Simulation summary

Within HISS, interstitial H in the HfO₂/Si(001) interface region (0.2 Å into the Si from interface 1, the upper (001) face of Si against HfO2, bonded to 1 O at charge +1, bonded to 2 Hf at charge -1) (remark: one site in one model; a metastable level in HSE06; its rebonding leaves an atom further out short of a bond; its depth differs with its charge; the same calculation in HSE06 missed its lab check) is found to have a (0/-1) charge transition level above the Si VBM of 0.37 eV. Within PW6B95-D3(BJ)//ωB97X-D3(BJ), an intermediate of the gas-phase reaction MoH2Cp2 + Si(OCH3)(OSiH3)3 → MoH(OSi(OSiH3)3)Cp2 + CH4 (singlet, whose only reacting bonds are the old Mo-H and the new C-H; second reactant: a molecular model of a methoxy group; surface modeled: silica) (remark: not checked against measurements) is found to have a ΔH_298 with respect to the isolated reactants of 65.3 kJ mol⁻¹. near-surface diffusion of N away from the bulk in Si/Ti-terminated Ti₅Si₃(0001) (θ_N = 4.2 nm⁻² (2 atoms/cell), least-bound atom, IS: lowest minimum at depth 2.15–4.3 Å, FS: lowest subsurface minimum at depth ≤ 2.15 Å, rest of the adlayer still adsorbed) was studied in rev-vdW-DF2 (remark: not checked against measurements), where its overall energy barrier without zero-point correction equals 3.40 eV, its ΔZPE‡ equals -0.02 eV and its prefactor of the rate constant at 300 °C equals 7e+12 s⁻¹. Within r2SCAN, vacancy-mediated migration of Mg in TiRu in #221 (Ti-site substitutional–vacancy pair, vacancy also on the Ti site) (remark: not checked against measurements; may not be converged with the cell's size) is found to have a solute–vacancy binding energy (positive = attractive) of -0.26 eV. The Ti-C pair (Ti_{Mo}–C_{S}) in 2H-molybdenum disulfide (2H polytype, at the measured lattice, charge 0, Cs symmetry, local vibrational mode: the highest of 3) was studied in r2SCAN, where its harmonic wavenumber equals 666 cm⁻¹ and its vibrational frequency in the harmonic approximation with the defect's C labelled as ¹³C rather than ¹²C equals 643 cm⁻¹. Within r2SCAN, Si self-diffusion along the Σ9 (221)[1-10] symmetric tilt grain boundary in diamond-cubic Si (defect charge 0) (remark: not checked against measurements) is found to have an activation enthalpy of diffusion in the [11̄0] direction, including any defect formation enthalpy of 3.45 eV and an activation enthalpy of diffusion in the [114̄] direction, including any defect formation enthalpy of 4.21 eV. nitrogen vacancy near the a-Al₂O₃/a-Si₃N₄ interface (depth 3.1 Å from interface 2 into amorphous Si₃N₄, site bonded to 3 Si, E_F at VBM(a-Si₃N₄), relative to gas-phase N₂ molecules) was studied in HISS (remark: one site in one model; the carrier is trapped on other atoms nearby; not checked against measurements), where its ΔE_f, charge state +2 equals 0.55 eV. Within TASK on r²SCAN geometries, Zn₂SnO₄ (P₄₁₂₂) with Sb at 3.1×10²¹ cm⁻³ on 12.5% of Zn sites (neutral dopant in a periodic supercell, site coordinated by 4 O, undoped r2SCAN lattice parameters, site symmetry 2, without SOC) (remark: the same calculation in HSE06 missed its lab check; the Fermi level is uncertain) is found to have a Fermi level position above the VBM of 4.593 eV and an increase in the optical gap ΔE_g,opt of 1.699 eV. The removal of one surface atom as Pd(g) on palladium (111) surface, bare before adsorption, with 3.8 × 10¹⁴ Br atoms/cm² adsorbed (0.79 nm² surface cell) was studied in rev-vdW-DF2//r²SCAN+rVV10 (remark: not checked against measurements; an upper bound; its electronic state is in doubt; r2SCAN+rVV10's magnetism here may be an artefact), where its removal energy at the easiest site found, with any ligands taken from the surface equals 4.75 eV. A Zn atom (bonded to 5 O; 3.41 Å from the defect) at an O vacancy (charge +2; the missing O was bonded to 1 In, 1 Ga and 1 Zn; nearest metals Ga at 1.9 Å, Zn at 2.1 Å, In at 3.0 Å, In at 3.1 Å and In at 3.4 Å) in amorphous indium gallium zinc oxide with an atomic ratio of In:Ga:Zn = 1:2:1 was studied in LAK on r²SCAN geometries (remark: such values missed their lab check; a learned potential made the glass; the structure isn't a minimum in HSE06; includes a lasting rearrangement of the glass), where its C_Q(⁶⁷Zn) equals -11.5 MHz. Within rev-vdW-DF2 with HSE06 band edges, interstitial P in Ge4SeS3 in P-1 (an ordered alloy, with the pure elements as reservoirs) (remark: a lower state may be missing; not checked against measurements) is found to have a ΔH_f (E_F = E_VBM + E_g/2) of 1.09 eV and a stable charge state q at midgap E_F of -1 e. Mg-doped Pbcn Hf₀.₇₅Zr₀.₂₅O₂ (6.25 cat.% Mg) with compensating O vacancies on 3.12% of O sites (cell and ions relaxed to zero stress, single Hf₂₃Zr₇Mg₂O₆₂ SQS cell) was studied in PBEsol (remark: not checked against measurements), where its ΔE vs. Pca2_1 equals 94.8 meV per formula unit. Within RPBE-D3(0) on r²SCAN+rVV10 geometries, one Br atom on free-standing graphene with a six-atom hole (one ring) whose 6 rim atoms each carry one H (remark: barely checked against measurements) is found to have a binding energy at the most stable site (relative to the free atom, positive if bound) of 1.37 eV, a formation energy at the deepest site with ½ Br₂ as reference of -0.25 eV and an energy relative to an adatom on the pristine sheet, at its deepest site of -0.57 eV. The W-Sr pair (W_{Hf}–Sr_{Hf}) in ordered Hf₀.₅Zr₀.₅O₂ in #7 (polar orthorhombic phase, Hf and Zr in alternate (001) planes, charge +1, spin 1/2, about C1 symmetry, nucleus: Hf with 7 O at 2.03 to 2.27 Å, 2.08 Å from the atom with the most spin) was studied in HSE06 (remark: this charge is never the stable one; the isotropic part lacks core polarization), where its ¹⁷⁷Hf HFC principal value A_ii (lowest in magnitude) equals -24.2 MHz, its intermediate-magnitude principal value of the ¹⁷⁷Hf hyperfine tensor equals -25.7 MHz and its ¹⁷⁷Hf HFC principal value A_ii (greatest in magnitude) equals -27.4 MHz. The vacancy-As pair (V_{Ga}–As_{Ga}) in zinc-blende gallium arsenide in #216 (net spin moment: 0 μB for charge -1, 1 μB for charge -2) was studied in HSE06 (remark: such energies were too low in their lab check), where its vertical optical ionization energy, electron to the conduction band, initial charge state -2 equals 0.27 eV and its E_em for hole capture at q = -2 (vertical, if radiative) equals 1.08 eV. Vacancy-mediated migration of Ge in trinickel silicide (Ni₃Si) in #221 (initial Ge substitution on the Ni sublattice with an Ni vacancy, most stable pair places Ge on a Si site, chemical-potential bounds set by the pure elements or zero vacancy formation energy, no other compounds considered) was studied in RPBE on r²SCAN geometries (remark: the same calculation in r2SCAN missed its lab check; an upper bound; diffusion in real samples may be far faster), where its Ni-rich activation energy for diffusion via equilibrium vacancies equals 2.05 eV and its Si-rich activation energy for diffusion via equilibrium vacancies equals 1.49 eV. The recoil ejection of OH from the surface of rearranged form of amorphous Al2O3 with OH (kick along the outward normal to the group OH as a whole, which has 1 O-Al bond to the surface and whose O lies 0.41 Å below the highest atom, 1.11 nm² cell at 0 K) was studied in HSE06 on r²SCAN geometries (remark: not checked against measurements; a learned potential made the glass), where its energy to remove a neutral OH fragment to infinity without any relaxation equals 6.12 eV. A kink in a ledge lying along [011] on the (100) surface plane of cobalt (Co) in #225 (stepped and kinked (11 2̄ 1) surface, not reconstructed, inter-kink distance = 7.3 Å, terrace width = 9.0 Å, at the Co site coordinated by 9 atoms within 2.94 Å) was studied in PBEsol, where its outward displacement from the bulk position normal to the vicinal surface equals 0.00 Å, its mean signed deviation of bond lengths from their bulk values equals -0.6 %, its occupied d-band center relative to the Fermi level equals -2.10 eV and its magnetic moment on the atom equals 1.74 μB. A Ga atom (bonded to 4 O; 2.43 Å from the defect) at interstitial H (charge +1; as a hydroxyl; nearest metals In at 2.4 Å, In at 2.4 Å, Ga at 2.4 Å, Zn at 2.6 Å and Zn at 3.2 Å) in amorphous In-Ga-Zn oxide (In:Ga:Zn = 3:1:2) was studied in LAK on r²SCAN geometries (remark: such values missed their lab check; a learned potential made the glass), where its NQCC C_Q for Ga-71 equals 10.6 MHz. Within rev-vdW-DF2, the reaction Ru(EtCp)2* → Ru(cyclo[C(CHCH3)CHCHCHCH])(EtCp)* + H* on Al-terminated RuAl(100) precovered with 1.2 (EtCp) per nm² (surface cell area 1.61 nm²) (remark: the layer rearranges into a higher form than its reference, and a lower one may exist; the search may have missed a lower arrangement of the layer) is found to have a carbon-hydrogen distance in the activated complex (bond being broken) of 1.55 Å, a magnitude of the TS imaginary frequency with the slab atoms held fixed of 1296 cm⁻¹, a total net Bader charge of the adsorbed species in the TS geometry of -0.67 e and a ZPE correction to the forward barrier of -0.18 eV. The band of the skeletal bend at Si bonded to two C, N and O (mixed with the antisymmetric Hf-O stretch of O bonded to two Hf and Si; the higher in wavenumber of 2 such; one mode per cell) at the reacting site after the step SiMe2(NMe2)2 → SiMe2(NMe2)* + NMe2* on bare monoclinic HfO2(-111) (1.3 nm² cell) was studied in r²SCAN+rVV10 (remark: such values missed their lab check in r2SCAN+rVV10; the product may have lower forms; less sure, as it couples to atoms that were held), where its harmonic wavenumber equals 487 cm⁻¹ and its harmonic wavenumber ν̃ of the deuterated analogue (D instead of H) equals 471 cm⁻¹. A B atom occupying a Sb lattice site in ordered AlSb₀.₇₅As₀.₂₅ in #215 (alloy with an ordered atomic arrangement) was studied in DD-RSH-CAM (remark: a further charge may be stable), where its highest stable charge state equals 0.00 e and its lowest thermodynamically stable charge state equals -2 e. A Ga atom (bonded to 4 O; 3.84 Å from the defect) at an O vacancy holding one H (charge -1; as H on metal; the missing O was bonded to 1 Ga and 2 Zn; nearest metals Zn at 1.5 Å, Zn at 2.1 Å, Ga at 2.7 Å, Ga at 2.9 Å and Ga at 3.4 Å) in amorphous Ga-Zn mixed oxide with a molar Ga-to-Zn ratio of 1:1 was studied in HSE06 on r²SCAN geometries (remark: such values missed their lab check; a learned potential made the glass; metals trap two of the electrons), where its NQCC C_Q for Ga-71 equals -18.4 MHz. A Zn atom (bonded to 4 O; to 5 O without the defect; 3.81 Å from the defect) at an O vacancy with one H 2.1 Å away (charge -1; as H on metal; the missing O was bonded to 2 In, 1 Ga and 1 Zn; the metals nearest to the vacant site are In at 1.3 Å, In at 2.1 Å, Ga at 2.3 Å, Zn at 2.7 Å and Ga at 3.4 Å) in InGaZnO₄ quenched into the amorphous state at 3 K ps⁻¹ was studied in r2SCAN (remark: such values missed their lab check; a learned potential made the glass; metals trap two of the electrons, and in HSE06 such forms are almost never as stable as charge +1), where its C_Q(⁶⁷Zn) equals -23.4 MHz and its quadrupolar asymmetry equals 0.63.